First-principles data

With HSE, we obtain for NiPdGe2 [P21/m, No. 11] a volume of 14.6 Å³/atom.